DFT results

Calculations on a surface Al atom (bonded to 3 O, and to I of the adsorbate; 0.4 Å above the adsorbate-free surface's top heavy atom; one of 3 alike) beside intact adsorbed HfI4 on Al<sub>2</sub>O<sub>3</sub>(0001) (α phase, clean surface) (coverage 0.73 × 10¹⁴ cm⁻²) with r²SCAN ΔSCF on r²SCAN+rVV10 geometries (remark: its lab check passed, but had no case like this; at best metastable, as a reacted form is lower) yield an Al 2p3/2 CLS relative to the substrate component of 0.17 eV, an Al 2p3/2 initial-state shift vs. the substrate line of 0.23 eV and a core-hole screening contribution to the Al 2p3/2 BE shift relative to the substrate signal of -0.06 eV.